{"compound": "orthorhombic PtPoO4", "space_group": "Cmmm, No. 65", "method": "r²SCAN+rVV10", "energy of formation [eV/atom]": -0.81}
{"compound": "tetragonal Pb2SnIF5", "space_group": "P4mm, No. 99", "method": "optB86b-vdW", "energy of formation [eV/atom]": -2.13}
{"compound": "MnPd3", "space_group": "Fm-3m", "method": "r²SCAN", "energy of formation [eV/atom]": -0.29}
{"compound": "CsCl-type VRu", "method": "r²SCAN", "energy of formation [eV/atom]": -0.31}
{"compound": "K3Rh", "space_group": "Fm-3m", "method": "r²SCANh", "energy of formation [eV/atom]": 0.58}
{"compound": "orthorhombic BaCuScS3", "space_group": "Cmcm, No. 63", "method": "HSE", "energy of formation [eV/atom]": -1.84}
{"compound": "hexagonal Rb3CrO3", "space_group": "P6_3/mcm, No. 193", "method": "r²SCAN", "energy of formation [eV/atom]": -1.66}
{"compound": "trigonal GdSiI", "space_group": "P-3m1, No. 164", "method": "r²SCAN+rVV10", "energy of formation [eV/atom]": -1.16}
{"compound": "cubic inverse perovskite Ba3SnN", "method": "r²SCAN+rVV10", "energy of formation [eV/atom]": -0.73}
{"compound": "9R-BaMnO3", "space_group": "R-3m", "method": "r²SCAN", "energy of formation [eV/atom]": -2.62}
{"compound": "monoclinic K4Cr5Se7S3", "space_group": "Cm, No. 8", "method": "r²SCAN", "energy of formation [eV/atom]": -1.10}
{"compound": "tetragonal YPd2Pt", "space_group": "P4/mmm, No. 123", "method": "r²SCAN", "energy of formation [eV/atom]": -0.95}